Relaxed structures from a DFT study of these cases:
- an O vacancy with added 2 H near the interface of amorphous Al2O3 on monolayer MoS2
- an O vacancy near the interface of amorphous Al2O3 on monolayer MoS2

They can include metastable forms and reference structures, such as a clean host or a free molecule. Learned potentials proposed many of the starting structures, and made any amorphous part.

A periodic cell (Al60H10Mo16O93S32, charge +2), relaxed in HSE06+D3(BJ):
211
Lattice="12.6898 0 0 0 10.9897 0 0 0 19.6064" pbc="T T T"
S 3.583 1.798 1.54
S 6.758 1.795 1.546
S 5.168 4.542 1.548
S 3.588 7.277 1.55
S 0.376 1.808 1.618
S 9.921 1.794 1.571
S 1.981 4.544 1.565
S 8.34 4.54 1.557
S 11.508 4.544 1.564
S 0.4 7.291 1.552
S 6.752 7.284 1.565
S 9.915 7.294 1.565
S 1.999 10.027 1.566
S 5.175 10.027 1.552
S 8.337 10.03 1.564
S 11.477 10.036 1.584
Mo 2.001 0.885 3.085
Mo 5.169 0.878 3.076
Mo 8.329 0.874 3.097
Mo 11.495 0.872 3.121
Mo 0.401 3.645 3.122
Mo 3.582 3.626 3.086
Mo 6.751 3.623 3.091
Mo 9.922 3.633 3.105
Mo 1.995 6.38 3.09
Mo 5.166 6.364 3.098
Mo 8.335 6.366 3.098
Mo 11.508 6.376 3.094
Mo 0.39 9.116 3.095
Mo 3.592 9.107 3.086
Mo 6.755 9.117 3.102
Mo 9.913 9.119 3.117
S 0.414 1.796 4.641
S 3.595 1.788 4.603
S 6.742 1.792 4.628
S 9.905 1.799 4.638
S 5.164 4.53 4.631
S 8.33 4.536 4.639
S 2.006 4.557 4.631
S 11.502 4.566 4.636
S 0.406 7.287 4.633
S 3.581 7.285 4.632
S 6.75 7.283 4.639
S 9.919 7.28 4.636
S 1.994 10.026 4.587
S 5.164 10.041 4.626
S 8.327 10.038 4.649
S 11.507 10.031 4.649
H 2.209 10.707 6.556
H 8.316 7.171 6.836
H 9.112 1.59 7.054
H 3.377 2.434 7.203
O 2.422 2.727 7.259
O 11.344 3.338 7.354
O 2.422 0.005 7.457
O 10.873 8.827 7.605
H 11.23 6.074 7.66
O 12.477 0.595 7.796
O 4.899 2.176 7.786
O 8.527 6.998 7.761
O 0.988 8.897 7.833
O 9.492 1.379 7.913
O 6.707 4.681 8.031
O 1.076 5.457 7.96
Al 1.447 1.421 8.109
Al 11.224 1.829 8.133
O 3.933 4.94 8.069
Al 12.187 9.804 8.115
Al 12.204 4.526 8.22
Al 10.258 7.368 8.23
Al 1.196 7.208 8.318
O 6.957 0.32 8.41
Al 5.314 3.755 8.383
Al 2.299 4.161 8.354
O 2.921 7.653 8.432
Al 5.276 0.628 8.505
Al 2.703 9.508 8.531
O 4.548 9.926 8.522
Al 7.198 6.162 8.672
O 5.752 7.268 8.677
Al 4.153 6.503 8.844
O 0.683 3.015 8.961
Al 8.324 0.911 9.21
Al 5.664 8.872 9.464
O 2.313 1.247 9.646
O 0.095 7.259 9.738
H 12.339 8.147 9.775
O 11.173 1.699 9.945
O 11.583 4.703 9.871
O 10.189 7.086 9.947
O 12.082 9.749 9.909
O 2.693 3.976 10.08
O 5.294 3.652 10.22
O 9.372 10.873 10.189
O 4.958 0.872 10.292
O 2.298 9.852 10.275
O 7.664 6.164 10.372
O 7.754 2.138 10.47
Al 1.747 2.621 10.545
O 6.994 9.318 10.494
O 3.756 6.276 10.567
Al 11.627 3.187 10.723
Al 11.167 0.053 10.805
Al 11.61 6.249 10.787
Al 3.306 0.34 10.896
Al 5.966 2.173 10.974
O 4.731 8.625 10.959
Al 3.998 4.602 11.16
Al 0.727 9.521 11.278
Al 9.031 7.011 11.393
Al 8.379 10.023 11.37
O 0.188 0.262 11.623
O 0.409 3.004 11.713
Al 3.451 7.672 11.658
Al 6.85 5.515 11.801
Al 8.631 2.833 11.883
O 10.341 3.366 11.934
O 0.224 5.754 11.984
O 9.287 8.657 11.973
Al 5.796 9.754 11.973
O 2.617 1.717 12.055
O 10.389 6.071 12.148
O 1.809 8.168 12.124
O 12.116 8.496 12.281
O 7.131 10.961 12.3
O 7.561 4.057 12.441
O 5.279 5.029 12.406
O 4.133 10.543 12.375
O 10.449 10.749 12.482
O 2.849 4.33 12.578
O 5.718 2.229 12.713
Al 0.8 1.421 12.837
O 7.842 6.61 12.776
Al 0.972 4.406 12.992
Al 0.531 7.205 13.003
Al 10.627 4.674 13.143
O 8.739 1.73 13.209
Al 10.653 9.057 13.193
O 3.936 7.134 13.302
O 6.229 8.787 13.392
Al 3.189 2.699 13.631
Al 10.256 0.993 13.696
Al 7.015 1.171 13.729
O 1.531 0.01 13.797
Al 6.013 3.793 13.769
Al 3.279 10.796 13.849
O 11.965 1.494 13.96
O 1.413 2.819 14.027
Al 3.403 5.545 13.977
O 12.083 4.311 14.09
O 1.558 5.761 14.131
O 9.391 4.646 14.348
Al 8.042 5.796 14.281
Al 4.88 8.194 14.348
O 4.23 3.911 14.543
O 12.237 7.185 14.541
O 3.766 1.287 14.642
O 9.472 8.538 14.59
O 6.523 5.218 14.837
O 11.685 9.734 14.789
O 6.814 2.58 14.863
Al 7.389 9.122 14.913
O 3.678 9.446 14.921
O 6.821 10.855 14.944
Al 0.292 10.881 15.035
O 9.728 0.391 15.208
Al 12.522 2.777 15.261
Al 0.06 5.649 15.495
O 3.755 6.044 15.694
O 5.99 8.197 15.688
O 8.384 6.542 15.876
Al 10.007 7.177 15.877
Al 12.555 8.317 15.928
O 10.73 2.807 16.148
Al 9.805 4.33 16.073
O 1.129 9.574 16.107
Al 10.015 9.797 16.066
O 0.45 1.258 16.169
O 10.954 5.684 16.21
O 0.575 4.092 16.334
Al 4.066 1.41 16.399
Al 4.205 4.422 16.437
Al 2.852 9.527 16.486
O 8.239 9.608 16.501
Al 6.931 2.723 16.636
O 0.949 6.934 16.591
Al 9.802 1.382 16.664
O 3.237 2.913 16.741
Al 6.97 5.45 16.704
O 10.949 8.356 16.763
Al 7.023 10.988 16.766
O 8.25 4.109 16.869
O 5.692 1.295 16.97
O 5.779 4.058 17.046
Al 2.649 6.646 16.968
O 2.951 0.187 17.159
O 8.125 1.427 17.161
Al 5.514 8.051 17.36
O 3.578 8.159 17.357
O 10.563 -0.001 17.454
Al 1.855 3.74 17.464
Al 1.306 0.791 17.622
O 2.846 5.126 17.806
O 6.212 6.582 17.801
O 5.95 9.752 17.842
H 11.337 10.85 18.034
O 1.388 2.377 18.493
H 5.524 10.162 18.601
O 0.292 10.797 18.587
H 0.579 10.148 19.225
H 0.888 2.375 19.329

A periodic cell (Al60H10Mo16O93S32, charge +2), relaxed in HSE06+D3(BJ):
211
Lattice="12.6898 0 0 0 10.9897 0 0 0 19.6064" pbc="T T T"
S 3.575 1.764 1.524
S 6.75 1.761 1.53
S 1.973 4.511 1.549
S 5.16 4.508 1.532
S 8.332 4.507 1.541
S 11.5 4.51 1.548
S 3.58 7.243 1.534
S 0.391 7.256 1.537
S 6.745 7.251 1.549
S 9.906 7.26 1.549
S 5.167 9.993 1.537
S 8.329 9.996 1.548
S 0.369 1.775 1.602
S 9.912 1.76 1.555
S 1.99 9.993 1.551
S 11.469 10.002 1.566
Mo 5.161 0.844 3.061
Mo 8.321 0.84 3.081
Mo 11.487 0.838 3.104
Mo 1.992 0.852 3.07
Mo 0.393 3.611 3.106
Mo 3.574 3.592 3.069
Mo 6.743 3.589 3.075
Mo 9.914 3.599 3.09
Mo 1.986 6.346 3.074
Mo 5.158 6.33 3.082
Mo 8.326 6.332 3.083
Mo 11.5 6.342 3.079
Mo 0.381 9.083 3.078
Mo 3.584 9.073 3.07
Mo 6.747 9.084 3.086
Mo 9.905 9.086 3.101
S 0.406 1.763 4.626
S 3.586 1.754 4.587
S 6.734 1.758 4.612
S 9.898 1.765 4.623
S 1.998 4.523 4.614
S 5.156 4.497 4.614
S 8.322 4.502 4.624
S 11.494 4.531 4.622
S 6.742 7.249 4.624
S 9.911 7.248 4.621
S 0.399 7.254 4.617
S 3.573 7.25 4.616
S 1.985 9.992 4.572
S 5.156 10.007 4.611
S 8.319 10.004 4.633
S 11.498 9.998 4.631
H 2.184 10.688 6.54
H 8.363 7.155 6.835
H 9.108 1.608 7.052
H 3.394 2.405 7.2
O 2.438 2.699 7.248
O 11.326 3.366 7.375
O 2.404 10.97 7.441
O 10.823 8.892 7.569
H 11.348 6.19 7.71
O 12.468 0.602 7.792
O 4.907 2.174 7.78
O 8.562 6.99 7.766
O 0.945 8.872 7.826
O 9.484 1.4 7.914
O 1.106 5.43 7.872
O 6.726 4.678 8.034
Al 1.438 1.407 8.095
Al 11.22 1.842 8.133
O 3.951 4.937 8.054
Al 12.16 9.796 8.148
Al 12.249 4.511 8.234
Al 1.213 7.188 8.231
Al 10.28 7.429 8.231
Al 2.321 4.147 8.32
O 2.94 7.65 8.327
O 6.954 0.321 8.415
Al 5.328 3.754 8.374
Al 5.273 0.625 8.503
Al 2.699 9.489 8.504
O 4.549 9.922 8.512
Al 7.22 6.161 8.667
O 5.767 7.263 8.682
Al 4.156 6.511 8.813
O 0.694 3.029 8.937
Al 8.317 0.933 9.208
Al 5.675 8.877 9.453
O 2.292 1.237 9.64
O 11.179 1.733 9.947
O 11.621 4.747 9.88
O 0.45 7.106 9.875
O 10.259 7.144 9.947
O 12.037 9.793 9.905
O 2.686 3.987 10.061
O 5.281 3.656 10.208
O 2.289 9.818 10.242
O 9.363 10.916 10.201
O 4.939 0.87 10.287
O 7.708 6.172 10.362
O 7.735 2.159 10.465
Al 1.744 2.626 10.532
O 3.7 6.302 10.537
H 1.087 6.661 10.458
O 6.999 9.328 10.489
Al 11.621 3.223 10.725
Al 11.173 0.084 10.804
Al 11.636 6.32 10.793
Al 3.281 0.322 10.883
O 4.745 8.623 10.949
Al 5.946 2.177 10.966
Al 3.992 4.625 11.14
Al 0.661 9.462 11.181
Al 9.057 7.032 11.386
Al 8.377 10.045 11.365
O 0.201 0.239 11.627
O 0.41 3.013 11.704
Al 3.456 7.698 11.658
Al 6.869 5.535 11.789
Al 8.622 2.845 11.875
O 10.329 3.39 11.928
O 2.617 1.722 12.043
O 0.251 5.768 11.998
O 9.282 8.678 11.967
Al 5.795 9.762 11.963
O 10.407 6.088 12.14
O 1.801 8.154 12.116
O 12.096 8.45 12.263
O 7.117 10.979 12.29
O 7.559 4.072 12.444
O 5.284 5.065 12.369
O 4.115 10.529 12.363
O 10.456 10.758 12.482
O 2.852 4.348 12.565
O 5.705 2.249 12.705
Al 0.804 1.412 12.826
O 7.859 6.626 12.767
Al 0.979 4.404 13.001
Al 0.539 7.213 13.039
Al 10.626 4.689 13.138
O 8.738 1.738 13.199
Al 10.655 9.066 13.181
O 3.939 7.148 13.297
O 6.231 8.799 13.386
Al 3.2 2.706 13.614
Al 10.258 1.005 13.69
Al 7.011 1.185 13.722
O 1.54 0.031 13.814
Al 6.018 3.813 13.755
Al 3.28 10.804 13.845
O 11.968 1.507 13.952
O 1.421 2.828 14.018
Al 3.403 5.56 13.973
O 12.085 4.322 14.085
O 1.561 5.769 14.141
O 9.394 4.667 14.345
Al 8.045 5.816 14.276
Al 4.884 8.205 14.345
O 4.235 3.93 14.526
O 3.783 1.297 14.628
O 12.238 7.192 14.559
O 9.478 8.546 14.585
O 6.523 5.239 14.823
O 11.693 9.738 14.783
O 6.814 2.596 14.851
Al 7.392 9.135 14.907
O 3.681 9.456 14.919
O 6.824 10.869 14.937
Al 0.295 10.889 15.035
O 9.733 0.401 15.202
Al 12.524 2.784 15.254
Al 0.06 5.656 15.508
O 3.759 6.059 15.689
O 5.995 8.21 15.684
O 8.385 6.556 15.873
Al 10.011 7.188 15.876
Al 12.557 8.327 15.941
O 10.73 2.818 16.14
Al 9.806 4.34 16.069
O 1.132 9.583 16.111
Al 10.018 9.807 16.059
O 0.446 1.268 16.168
O 10.955 5.693 16.215
O 0.575 4.096 16.332
Al 4.071 1.422 16.387
Al 4.207 4.434 16.426
Al 2.856 9.539 16.484
O 8.241 9.622 16.493
Al 6.933 2.736 16.625
O 0.952 6.942 16.602
Al 9.805 1.392 16.657
O 3.24 2.924 16.724
Al 6.971 5.464 16.696
Al 7.026 0.012 16.759
O 10.948 8.368 16.765
O 8.249 4.122 16.86
O 5.695 1.309 16.961
O 5.781 4.071 17.034
Al 2.655 6.657 16.969
O 2.955 0.201 17.149
O 8.127 1.44 17.151
O 10.566 0.01 17.448
Al 5.518 8.065 17.356
O 3.583 8.171 17.356
Al 1.861 3.747 17.458
Al 1.308 0.8 17.616
O 2.853 5.132 17.799
O 6.214 6.594 17.795
O 5.953 9.766 17.835
H 11.338 10.861 18.03
O 1.399 2.384 18.489
H 5.529 10.176 18.595
O 0.295 10.804 18.581
H 0.584 10.161 19.225
H 0.896 2.381 19.322

A periodic cell (Al60H10Mo16O93S32), relaxed in HSE06+D3(BJ):
211
Lattice="12.6898 0 0 0 10.9897 0 0 0 19.6064" pbc="T T T"
S 0.304 1.823 1.625
S 3.507 1.809 1.569
S 6.669 1.808 1.562
S 9.84 1.808 1.571
S 1.902 4.549 1.593
S 5.082 4.55 1.568
S 8.252 4.554 1.567
S 11.432 4.552 1.568
S 0.328 7.299 1.556
S 3.505 7.289 1.568
S 6.668 7.295 1.571
S 9.829 7.304 1.562
S 1.931 10.038 1.589
S 5.093 10.04 1.568
S 8.253 10.04 1.566
S 11.403 10.046 1.579
Mo 1.919 0.898 3.106
Mo 5.088 0.887 3.102
Mo 8.25 0.887 3.098
Mo 11.417 0.883 3.119
Mo 3.5 3.636 3.114
Mo 6.67 3.636 3.108
Mo 9.839 3.647 3.107
Mo 0.319 3.654 3.139
Mo 1.912 6.387 3.107
Mo 5.086 6.377 3.11
Mo 8.254 6.382 3.109
Mo 11.424 6.391 3.09
Mo 0.308 9.125 3.098
Mo 3.515 9.115 3.107
Mo 6.675 9.125 3.111
Mo 9.836 9.128 3.112
S 3.509 1.798 4.635
S 6.67 1.802 4.644
S 9.828 1.812 4.635
S 11.413 4.586 4.638
S 0.315 7.299 4.639
S 9.841 7.295 4.641
S 1.904 10.032 4.599
S 5.09 10.046 4.647
S 11.423 10.04 4.649
S 8.258 10.05 4.644
S 0.324 1.803 4.655
S 5.088 4.547 4.652
S 1.918 4.566 4.659
S 8.254 4.554 4.651
S 3.502 7.291 4.651
S 6.671 7.293 4.651
H 2.028 10.602 6.602
H 9.092 1.881 7.065
H 3.209 2.339 7.321
O 11.433 3.418 7.338
O 2.241 2.628 7.37
H 7.361 8.932 7.413
H 7.021 9.601 7.386
O 2.324 10.883 7.479
H 11.212 6.236 7.587
O 10.758 8.897 7.614
O 8.445 6.922 7.727
O 4.714 2.015 7.794
O 12.396 0.555 7.868
O 9.483 1.56 7.88
O 0.902 8.805 7.89
O 0.998 5.399 8.043
O 6.596 4.548 8.067
O 3.816 4.763 8.135
Al 11.951 4.829 8.127
Al 1.375 1.28 8.241
Al 11.275 1.935 8.173
Al 9.98 7.493 8.199
Al 12.104 9.741 8.236
Al 5.232 3.577 8.429
O 2.903 7.559 8.428
Al 2.148 4.042 8.499
Al 1.151 7.145 8.472
Al 2.666 9.405 8.519
O 4.56 9.877 8.474
Al 7.215 6.068 8.562
O 5.674 7.113 8.626
Al 5.164 0.606 8.718
Al 4.1 6.345 8.834
O 6.84 1.04 9.124
O 0.545 2.766 9.208
Al 8.552 1.345 9.404
Al 5.591 8.702 9.38
O 2.4 1.089 9.677
O 10.931 1.881 9.936
O 11.598 4.815 9.855
O 10.177 7.197 9.908
O 0.289 7.27 9.991
O 12.072 9.845 10.012
O 5.241 3.33 10.221
O 2.618 3.769 10.18
O 9.395 10.982 10.163
O 7.64 6.14 10.331
O 6.913 9.337 10.295
O 2.202 9.643 10.262
O 4.89 0.522 10.525
O 8.048 2.522 10.639
O 3.759 6.112 10.57
Al 1.647 2.36 10.664
Al 11.809 3.25 10.675
Al 11.27 0.24 10.807
Al 11.565 6.388 10.772
Al 6.228 1.892 10.876
O 4.686 8.539 10.897
Al 0.627 8.824 10.929
Al 3.165 0.134 10.983
Al 4.019 4.4 11.139
Al 8.278 10.066 11.12
Al 8.962 7.091 11.314
O 0.202 0.88 11.382
Al 3.481 7.522 11.657
O 0.513 3.204 11.842
Al 6.873 5.568 11.788
O 9.209 8.784 11.849
Al 5.677 9.914 11.754
O 7.103 0.145 12.017
O 10.582 3.51 12.008
O 2.646 1.643 12.148
Al 8.871 3.085 12.061
O 10.282 6.203 12.11
O 1.806 7.885 12.122
O 12.611 5.662 12.235
O 5.355 4.921 12.306
O 12.1 8.369 12.303
O 3.953 10.322 12.437
O 10.68 10.784 12.485
O 5.913 2.242 12.634
O 2.906 4.332 12.655
O 7.742 4.271 12.682
O 7.776 6.75 12.749
Al 0.784 1.505 12.911
Al 10.598 9.067 13.027
Al 1.034 4.392 13.097
Al 10.978 4.903 13.085
Al 0.51 7.119 13.126
O 8.872 1.767 13.196
O 6.247 8.988 13.194
O 4.047 7.1 13.336
Al 7.13 1.214 13.619
Al 3.232 2.672 13.633
Al 10.361 1.003 13.696
Al 6.124 3.775 13.69
O 1.451 0.001 13.78
Al 3.186 10.795 13.883
Al 3.429 5.552 14.016
O 12.034 1.514 14.07
O 1.502 2.819 14.134
Al 8.146 5.68 14.1
O 1.598 5.843 14.126
Al 4.949 8.371 14.172
O 12.216 4.314 14.293
O 9.675 4.756 14.298
O 4.373 3.842 14.488
O 9.506 8.604 14.462
O 12.139 7.114 14.646
O 3.767 1.264 14.669
Al 7.521 9.11 14.749
O 6.921 2.578 14.818
O 6.595 5.206 14.805
O 6.988 10.87 14.797
O 3.7 9.468 14.937
O 11.748 9.713 14.882
Al 0.3 10.905 15.09
O 9.813 0.39 15.197
Al 12.62 2.794 15.374
O 6.066 8.213 15.498
Al 0.088 5.609 15.652
O 8.508 6.519 15.709
Al 10.16 7.096 15.742
O 3.676 5.82 15.809
Al 9.946 4.312 16.02
Al 12.577 8.337 15.971
Al 10.071 9.76 16.006
O 0.535 1.255 16.243
O 10.836 2.781 16.211
Al 4.466 4.293 16.249
O 1.186 9.583 16.163
Al 4.121 1.4 16.416
O 11.045 5.639 16.378
O 8.287 9.586 16.411
O 0.71 4.079 16.462
Al 2.91 9.493 16.508
Al 7.067 2.713 16.579
Al 7.137 5.466 16.584
O 1.002 6.963 16.6
Al 7.11 10.972 16.633
Al 9.889 1.355 16.662
O 10.937 8.311 16.746
O 3.397 2.977 16.821
O 8.38 4.091 16.773
O 5.777 1.273 16.877
O 5.952 4.043 17.046
O 8.203 1.399 17.129
Al 2.671 6.579 17.099
O 3.035 0.168 17.201
Al 5.613 8.037 17.183
O 3.673 8.103 17.308
O 10.61 10.946 17.455
Al 2.005 3.792 17.602
Al 1.389 0.768 17.675
O 6.36 6.606 17.657
O 5.999 9.739 17.694
H 11.379 10.808 18.036
O 2.652 5.256 18.192
H 5.524 10.162 18.413
O 1.557 2.34 18.554
O 0.348 10.795 18.637
H 0.633 10.143 19.273
H 1.01 2.355 19.357
